Compound	Symmetry	System	Theory	Remark	Result
gas-phase dissociation AlMe2(CF3) → AlMe(CF3) + CH3	-	-	B2GP-PLYP-D3(BJ)//ωB97X-D3(BJ)	not checked against measurements	dissociation energy at 0 K 3.49 eV
amorphous In-Ga-Zn-O (In:Ga:Zn = 3:1:1)	-	Zn atom (bonded to 3 O; to 4 O without the defect; 2.37 Å from the defect) at an O vacancy holding two H (charge 0; as two H on metals; the missing O was bonded to 2 In and 2 Zn; nearest metals Zn at 1.9 Å, In at 2.2 Å, Zn at 2.5 Å, In at 2.5 Å and Zn at 3.0 Å)	DFT (r2SCAN)	not checked against measurements; a learned potential made the glass; with the core hole its sign may differ	Zn 1s BE shift (initial state only) vs. mean Zn BE of the defect-free film 0.69 eV; initial-state chemical shift of the Zn 1s XPS binding energy from the same atom's defect-free value 0.77 eV
Ti-doped SnO2 (P42/mnm, 3.12% of Sn sites substituted, 8.6×10²⁰ cm⁻³)	-	periodic dopants in the neutral charge state, lattice vectors of the r2SCAN-relaxed undoped host, spin-orbit effects omitted	HSE06 on r2SCAN geometries	this method missed its lab check	calculated bandgap shift upon doping, measured between the host-like band edges 0.073 eV
V_O filled by two H in amorphous In-Zn-O, In:Zn = 2:1	-	-	HISS	a learned potential made the glass; not checked against measurements	σ(ΔE) over sites per H for vacancy filling from H2(g), q_empty = 0, q_filled = 0, E_F = E_CBM 0.23 eV; σ(ΔE) over sites per H for vacancy filling from H2(g), q_empty = +2, q_filled = 0, E_F = E_CBM 0.60 eV
the gas-phase dissociative ionization e⁻ + InMe2(SiH3) → InMe2⁺ + SiH3 + 2 e⁻	-	-	B2GP-PLYP-D3(BJ)//ωB97X-D3(BJ)	not checked against measurements	thermodynamic threshold energy at 0 K 8.44 eV
polar orthorhombic (Pca21) Hf0.5Zr0.5O2	-	film orientation (011), biaxial strain -3%, alloy model: one Hf16Zr16O64 SQS, domain state: single, tensor axes: 1 = long axis, 3 = P direction from the fluorite reference	DFT (r2SCAN)	not checked against measurements	out-of-plane d33,f of a substrate-clamped film -0.50 pm/V
the reaction RuF* → Ru* + F* on Ru(0001) precovered with 23.6 B per nm²	-	1.02 nm² cell	rev-vdW-DF2	this method puts whole depositions too far uphill; the surface itself rearranges; the layer rearranges into a lower form than its reference; the layer has a lower arrangement that the search missed; the search may have missed a lower arrangement of the layer	ΔE_r (each adsorbed species calculated separately) -0.56 eV
bare anatase TiO2(101)	-	surface O atom (bonded to 2 Ti, and to Mo of the adsorbate; 0.2 Å above the adsorbate-free surface's top heavy atom) beside the adsorbed product of the step MoO2Cl2 → MoO2Cl* + Cl*, coverage 0.86 per nm²	HSE06 ΔSCF on r2SCAN+rVV10 geometries	its lab check passed, but had no case like this; the product may have lower forms	O 1s core-electron binding energy (CEBE) from the adsorbate-free substrate's vacuum level on a scale anchored to one measured line 536.77 eV; oxygen 1s core-electron binding energy shift (ΔCEBE) from the same level in the substrate 1.13 eV
non-crystalline Ga2O3	-	Ga atom (bonded to 4 O; 3.79 Å from the defect) at an O vacancy (charge +2; the missing O was bonded to 3 Ga; nearest metals Ga at 2.2 Å, Ga at 2.3 Å, Ga at 2.7 Å, Ga at 3.3 Å and Ga at 3.8 Å)	LAK on r2SCAN geometries	such values missed their lab check; a learned potential made the glass	⁷¹Ga quadrupole coupling constant (C_Q) 30.3 MHz
NH2NH adsorbed on Mo(110) with a precoverage of 1.7 (CH3)3CN nm⁻²	-	1.75 nm² of surface per periodic cell	r2SCAN+rVV10//rev-vdW-DF2	the same calculation in rev-vdW-DF2 missed its lab check on clean surfaces	ΔE_f [NH3(g)/H2(g) reference] -0.28 eV
C-type Y2O3	-	N_{O} defect, charge +3, spin 1, about C1 symmetry, nucleus: Y with 5 O at 2.15 to 2.30 Å and 1 N at 2.72 Å, 2.72 Å from the atom with the most spin	DD-PBE0 on HSE06 geometries	this charge is never the stable one	atomic spin population (Voronoi partitioning) 0.010 electrons
gas-phase reaction Hf(CH3)2Cp2 + SiH3NHSiH3 → Hf(N(SiH3)2)(CH3)Cp2 + CH4	-	second reactant: a molecular model of an imide bridge; surface modeled: silicon nitride	ωB97X-D3(BJ)	-	Hf-N bond length in the first product (bond formed by the reaction) 2.09 Å; Mayer bond order (MBO) of the newly formed Hf–N bond in the first product 0.84; Hirshfeld atomic charge of hafnium in product 1 0.58 e; H–C internuclear separation for the new bond in the second-listed product 1.10 Å; second-product Mayer bond order for the newly created H–C bond 1.00
N on O's site in amorphous In-Ga-Zn oxide (In:Ga:Zn = 3:2:1)	-	at an O site originally bonded to Ga at 1.85 Å, Ga at 1.97 Å, In at 2.25 Å, In at 2.63 Å, Fermi level at the conduction band minimum, against ½N2 and ½O2	HISS	a learned potential made the glass; not checked against measurements, and a related check on crystals missed; one site in one model; includes a lasting rearrangement of the glass	defect formation energy, q = -1 3.12 eV
the gas-phase dissociative ionization e⁻ + SF2 → SF + F⁺ + 2 e⁻	-	-	CCSD(T)//ωB97X-D3(BJ)	not checked against measurements	thermodynamic threshold energy at 0 K 21.11 eV
a single Ir adatom on bare tetragonal W2N(001), of the β-Mo2N type	-	-	transition-state theory on RPBE with rev-vdW-DF2's prefactor	the same calculation in r2SCAN+rVV10 missed its lab check on barriers; the adatom is metastable, as it's lower once it enters or rearranges the surface; the surface is metastable, as it has a lower form	adatom hop rate per path along the second-easiest diffusion direction at 25 °C 2.3e-16 s⁻¹; adatom hop rate per path along the second-easiest diffusion direction at 100 °C 7.9e-11 s⁻¹; adatom hop rate per path along the second-easiest diffusion direction at 250 °C 0.00017 s⁻¹; adatom hop rate per path along the second-easiest diffusion direction at 400 °C 0.53 s⁻¹
a-HfO2 with an OH site density of 6.7 sites/nm²	-	(cyclopentadienyl)tris(dimethylamido)hafnium adsorbed on a full inhibitor layer of butanoic acid (bound by nPrCOOH + OH* → C4H7O2* + H2O; 5.0 per nm²), cell footprint 1.19 nm²	transition-state theory on HSE06-D3(BJ)//r2SCAN+rVV10	not checked against measurements; one patch of a glass that a learned potential made; with estimated vibrations	Arrhenius desorption activation energy of the intact molecule at 250 °C 0.66 eV; log10 of the molecular desorption rate constant in s⁻¹ at 150 °C 11.2; log10 of the molecular desorption rate constant in s⁻¹ at 250 °C 12.8
Gd/F co-substituted polar orthorhombic ZrO2, Gd at 6.25% of the cation sublattice and F at 3.12% of the anion sublattice	-	zero stress, one Zr30Gd2O62F2 special quasirandom structure (SQS)	DFT (r2SCAN)	not checked against measurements	lattice parameter a 5.309 Å; lattice constant b 5.099 Å; unit-cell dimension along the c axis 5.127 Å
Cl occupying Si sites at the coincidence-lattice interface of tetragonal WSi2(110) against Ta-terminated TaN(0001) (WC structure)	-	substituting at the Si site of greatest compression, areal density one solute per 0.71 nm², 4:9 cell matching, rotation angle 0.2°, TaN in-plane strains of 3.1% and 2.3%	DFT (r2SCAN)	not checked against measurements; an idealized interface, with no sites tried inside the TaN	energy of the segregated solute minus that of the solute on a substitutional site in bulk WSi2 0.03 eV
reduced-density amorphous InGaZnO4 (ρ = 4.75 g cm⁻³)	-	Ga atom (bonded to 4 O; 3.79 Å from the defect) at interstitial H (charge -1; as a hydroxyl; nearest metals Zn at 2.4 Å, Zn at 2.4 Å, Zn at 2.5 Å, Zn at 2.5 Å and Ga at 2.6 Å)	LAK on r2SCAN geometries	such values missed their lab check; a learned potential made the glass; it may ionize in a larger cell; metals trap two of the electrons, and in HSE06 such forms are almost never as stable as charge +1; the sign means little, as η is near 1	⁷¹Ga quadrupole coupling constant (C_Q) -13.9 MHz
the aqueous half-reaction [RuO2F2(OH)]⁻ + H2O + 2 H⁺ + 2 e⁻ ⇌ [RuF2(OH)3(H2O)]⁻	-	-	ωB97M-V/C-PCM//B3LYP-D4 with no outer waters	the same calculation in ωB97M-V/SMD missed its lab check	standard half-cell reduction potential versus SHE 1.20 V
CuAu-I Ga0.5Al0.5As	-	Ta_{Ga} defect, ordered alloy, chemical potentials referenced to the elemental phases	r2SCAN with HSE06 band edges	not checked against measurements	formation energy for E_F in the middle of the band gap 2.36 eV; favoured charge state with the Fermi energy at the middle of the band gap 0.00 e
Rh_3 on clean TiC(100)	-	lowest total energy among the structures sampled, no cluster-surface reaction	DFT-PBEsol	the same calculation in r2SCAN+rVV10 missed its lab check; rests on an intact structure that is metastable against reacting with the surface	energy gain per atom on clustering of isolated adatoms (positive if clustering is favorable) 0.48 eV; adatom detachment energy (one atom, final state an isolated adatom) 0.64 eV; energy per atom above the bulk-metal reference 1.13 eV; cohesive energy per atom of the adsorbed cluster, including its bonding to the surface, vs. free atoms (positive = bound) 5.55 eV
gas-phase reaction HF + SiH(OSiH3)3 → H2 + SiF(OSiH3)3	-	second reactant: a molecular model of a hydride; surface modeled: silica	r2SCAN-D4//ωB97X-D3(BJ)	not checked against measurements	298 K activation enthalpy for the singlet channel measured from the separated-reactant asymptote 90.2 kJ/mol
YMgTl	P-62m	DFT-r2SCAN optimised crystal structure	hybrid DFT (HSE06)	-	ρ₀λ product along a (constant mean free path approximation) 190 ×10⁻¹⁶ Ω m²; resistivity–mean free path product for transport along c, constant-λ approximation 68.6 ×10⁻¹⁶ Ω m²; product of bulk resistivity and electron mean free path ρ_0λ (constant λ, conductivity averaged over directions) 120 ×10⁻¹⁶ Ω m²